First-principles data

With TM, we obtain for lead substituting for titanium (PbTi) (site 2 of 2) in ordered Hf₀.₂₅Zr₀.₂₅Ti₀.₅N (P4mm) (1/8 substitution) (remark: doubtful: it includes the strain energy of another functional's geometry) a substitution energy of 7.32 eV.

Calculations on tungsten substituting for iron (WFe) in L12 Pd₃Fe (1/8 substitution) with BEEF-vdW yield a substitution energy of 0.45 eV.

Calculations on oxygen substituting for nitrogen (ON) (site 3 of 8) in ordered In₀.₁₂₅Ga₀.₅Al₀.₃₇₅N (Pm) (1/16 substitution) with DFT (r2SCAN) yield a substitution energy of -0.69 eV.

With DFT-PBEsol, we obtain for phosphorus substituting for oxygen (PO) in gold(III) oxide chloride (AuOCl) (R3̄) (1/12 substitution) a substitution energy of 0.87 eV.

Calculations on phosphorus substituting for germanium (PGe) in MgSrGe (Pnma) (1/8 substitution) with DFT (LDA) (remark: doubtful: it includes the strain energy of another functional's geometry) yield a substitution energy of -0.44 eV.

Calculations on bismuth substituting for calcium (BiCa) in CaCsHF₂ (P4/mmm) (1/6 substitution) with BEEF-vdW (remark: doubtful: it includes the strain energy of another functional's geometry) yield a substitution energy of 6.04 eV.

Calculations on phosphorus substituting for sulfur (PS) (site 2 of 2) in selenium monosulfide (SeS) (P2₁2₁2₁) (1/16 substitution) with r2SCAN+D3(BJ) yield a substitution energy of 0.79 eV.

Calculations on P substituting for O in AgAlO2 (P63/mmc) (1 in 16) with hybrid DFT (HSE06) (remark: doubtful: it includes the strain energy of another functional's geometry) yield a substitution energy of 6.31 eV.

With hybrid DFT (HSE06), we obtain for silicon substituting for carbon (SiC) in rock-salt tantalum(IV) carbide (1/27 substitution) a substitution energy of 4.00 eV.

With DFT-PBEsol, we obtain for zirconium substituting for niobium (ZrNb) (site 1 of 2) in Nb₃CoS₆ (P6₃22) (1/12 substitution) a substitution energy of -0.67 eV.

With rVV10, we obtain for aluminum substituting for platinum (AlPt) in PtSnNbS₆ (P3m1) (1/4 substitution) a substitution energy of -1.24 eV.

Calculations on hafnium substituting for titanium (HfTi) in ZnRhTi (P3̄m1) (1/12 substitution) with BEEF-vdW (remark: doubtful: it includes the strain energy of another functional's geometry) yield a substitution energy of -0.05 eV.

Calculations on aluminum substituting for zinc (AlZn) (site 1 of 2) in Zn₂Cd₃MgO₆ (Pm) (1/4 substitution) with WC (remark: doubtful: it includes the strain energy of another functional's geometry) yield a substitution energy of -3.05 eV.

With hybrid DFT (HSE06), we obtain for antimony substituting for selenium (SbSe) (site 1 of 2) in ordered Sn₀.₂Ge₀.₈Se₀.₄Te₀.₆ (R3m) (1/8 substitution) a substitution energy of 0.84 eV.

With hybrid DFT (HSE06), we obtain for arsenic substituting for germanium (AsGe) (next to 2 Ge and 2 Sn) in ordered Sn₀.₅Ge₀.₅ (P4̄m2) (1/16 substitution) (remark: doubtful) a substitution energy of 0.18 eV.

Calculations on bismuth substituting for selenium (BiSe) in Zn₅MgS₅Se (P3m1) (1/4 substitution) with MS1 (remark: doubtful: it includes the strain energy of another functional's geometry) yield a substitution energy of 3.01 eV.